First-principles data

1. Mg2ScZn in F-43m: LDA density of states within about 0.4 eV of the Fermi level 0.444 states/eV per atom
2. Ti2Zr2MoC5 in R3m: PBEsol density of states within about 0.4 eV of the Fermi level 0.271 states/eV per atom
3. TiNbCo6 in P-6m2, substitutional Sn on the Nb site (Sn_Nb), on 1 of 6 sublattice sites: optPBE-vdW density of states within about 0.4 eV of the Fermi level 1.339 states/eV per atom
4. PuOsB2 in Pnma: r²SCAN density of states within about 0.4 eV of the Fermi level 0.562 states/eV per atom, spin polarisation near the Fermi level 58.72 %, largest spin moment on one atom 4.440 μB
5. TaTi3C4 in Cmmm: HSE06 density of states within about 0.4 eV of the Fermi level 0.181 states/eV per atom
6. RuN2 in Pnnm, H substituting for N, 1 in 16: PBEsol density of states within about 0.4 eV of the Fermi level 0.423 states/eV per atom
7. ThRuSi3 in I4mm, substitutional Al on the Si site (Al_Si) (4-fold site), on 1 of 15 sublattice sites: r2SCAN+D3(BJ)-ATM density of states within about 0.4 eV of the Fermi level 0.346 states/eV per atom
8. Ta4AlC3 in P6_3/mmc, substitutional La on the Ta site (La_Ta) (6-fold site), doped with 4.17% lanthanum: r2SCAN+SOC density of states within about 0.4 eV of the Fermi level 0.262 states/eV per atom
9. monoclinic V6C5 in C2/m: r2SCAN+rVV10 density of states within about 0.4 eV of the Fermi level 0.458 states/eV per atom
10. V3Rh5 in Amm2, neutral antisite vanadium on the Rh sublattice (site 3 of 3), 32-atom simulation cell: r2SCAN-L density of states within about 0.4 eV of the Fermi level 1.083 states/eV per atom
11. Sr3Ti2AlO9 in P-3m1, neutral vacancy on the O sublattice (V_O) (next to 2 Ti), 45-atom simulation cell: BEEF-vdW density of states within about 0.4 eV of the Fermi level 0.285 states/eV per atom
12. TaZn2 in P6_3/mmc, substitutional In on the Zn site (In_Zn) (6-fold site), on 1 of 24 sublattice sites: r2SCAN+SOC density of states within about 0.4 eV of the Fermi level 0.466 states/eV per atom
13. MoRu2Ni in P4/mmm, substitutional Fe on the Ru site (Fe_Ru), on 1 of 16 sublattice sites: PBEsol density of states within about 0.4 eV of the Fermi level 0.823 states/eV per atom, spin polarisation near the Fermi level 1.34 %, net spin moment of the cell 1.597 μB, largest spin moment on one atom 1.746 μB
14. Y2Pt8P in Cm, neutral antisite Y on the Pt sublattice (Y_Pt) (site 2 of 5), 33-atom simulation cell: HSE06 density of states within about 0.4 eV of the Fermi level 0.383 states/eV per atom
15. ordered Sn1.5Ge2.5C in Imm2, substitutional Sb on the Ge site (Sb_Ge) (next to 2 Ge and 2 Sn), on 1 of 25 sublattice sites: PBEsol density of states within about 0.4 eV of the Fermi level 0.224 states/eV per atom
16. Co2Pd3Ni3 in Cm, neutral Ni-on-Pd antisite (next to 4 Co, 5 Ni and 3 Pd), 24-atom cell: HSE06 density of states within about 0.4 eV of the Fermi level 0.289 states/eV per atom, spin polarisation near the Fermi level -28.25 %, net spin moment of the cell 24.88 μB, largest spin moment on one atom 2.265 μB
17. PdAl5 in I4/mcm, substitutional Zn on the Pd site (Zn_Pd), on 1 of 8 sublattice sites: HSE06 density of states within about 0.4 eV of the Fermi level 0.217 states/eV per atom
18. Pt2Cu in P3m1: PBEsol density of states within about 0.4 eV of the Fermi level 0.831 states/eV per atom
19. CoGa4Al in I4/mcm, substitutional Pb on the Al site (Pb_Al), on 1 of 4 sublattice sites: r2SCAN+SOC density of states within about 0.4 eV of the Fermi level 0.329 states/eV per atom
20. ZrTiIr2Co2Zn2 in P-4m2, neutral vacancy on the Ir sublattice (V_Ir), 32-atom simulation cell: vdW-DF2 density of states within about 0.4 eV of the Fermi level 0.451 states/eV per atom
21. Ag3Ga2Al6 in R-3m, substitutional In on the Al site (In_Al) (next to 9 Al and 3 Ga), on 1 of 24 sublattice sites: r²SCAN (remark: doubtful) density of states within about 0.4 eV of the Fermi level 0.309 states/eV per atom
22. La2PdGe2 in C2/m, neutral H interstitial, 30-atom cell: r²SCAN density of states within about 0.4 eV of the Fermi level 0.490 states/eV per atom
23. CaCu2P2 in P4/nmm, neutral antisite Ca on the Cu sublattice (Ca_Cu) (5-fold site), 30-atom simulation cell: rVV10 density of states within about 0.4 eV of the Fermi level 0.254 states/eV per atom
24. ScCu2O4 in C2/c, substitutional Zr on the Sc site (Zr_Sc), on 1 of 4 sublattice sites: LDA (remark: doubtful: the cells may differ in a second way, such as a distortion that only some of them made, so their differences needn't come from the stated change) density of states within about 0.4 eV of the Fermi level 0.527 states/eV per atom